Calculations on the (010) surface of Zr2Ta3Si4 [P21/c] (3.4 Å film) with r2SCAN+SOC (remark: doubtful: it includes the strain energy of another functional's geometry) yield a surface formation energy of 2.62 J/m².